With RPA, on RPBE's structures, we obtain for the (110) facet of cubic LaAg<sub>2</sub>Cd (No. 225) a RPA adsorption energy of CO of -0.72 eV.
With RPA, on RPBE's structures, we obtain for the (0001) facet of rhombohedral Pt<sub>3</sub>GaB (No. 155) a RPA adsorption energy of CO of -0.59 eV.
With RPA, on RPBE's structures, we obtain for the (001) surface of MoSi2-type Hf2Cu (I4/mmm) a RPA adsorption energy of CO of -2.62 eV.
Calculations on the (001) surface of WRu2 (I41/amd) with RPA, on RPBE's structures yield a RPA adsorption energy of CO of -2.26 eV.
Calculations on the (111) facet of cubic Laves phase HfW<sub>2</sub> (sites: 2) with RPA, on RPBE's structures yield a RPA adsorption energy of CO of -2.17 eV.
With the study of adsorption in the RPA (on RPBE's orbitals and r²SCAN's structures), we obtain for the (010) surface of BaAg2SnTe4 (I222) (sites: 1) a RPA adsorption energy of CO of -0.23 eV.
With RPA, on RPBE's structures, we obtain for the (001) facet of tetragonal ZrTaN (No. 129) a RPA adsorption energy of CO of -0.50 eV.
Calculations on the (010) surface of NbGaSi (Cmcm) with RPA, on RPBE's structures yield a RPA adsorption energy of CO of -0.90 eV.
With RPA, on RPBE's structures, we obtain for the (001) facet of tetragonal Pd<sub>2</sub>Be (No. 139) a RPA adsorption energy of CO of -1.00 eV.
Calculations on the (111) surface of fluorite-type CoSi2 (Fm-3m) (sites: 2) with RPA, on RPBE's structures yield a RPA adsorption energy of CO of -1.28 eV.
With RPA, on RPBE's structures, we obtain for the (0001) facet of hexagonal InHf<sub>3</sub>N<sub>2</sub> (No. 194) a RPA adsorption energy of CO of -3.18 eV.
With RPA, on RPBE's structures, we obtain for the (010) surface of YNiGa (Pnma) a RPA adsorption energy of CO of -1.74 eV.
Calculations on the (110) facet of cubic PmAg<sub>2</sub>Cd (No. 225) with RPA, on RPBE's structures yield a RPA adsorption energy of CO of -0.88 eV.
With RPA, on RPBE's structures, we obtain for the (010) surface of HfGaGe (Cmcm) a RPA adsorption energy of CO of -0.92 eV.
With RPA, on RPBE's structures, we obtain for the (010) surface of Cu2HgGeSeS3 (Cm) (sites: 1) a RPA adsorption energy of CO of -0.42 eV.
With RPA, on RPBE's structures, we obtain for the (20-1) facet of monoclinic Ca<sub>2</sub>Pt<sub>2</sub>Al (No. 15) a RPA adsorption energy of CO of -1.27 eV.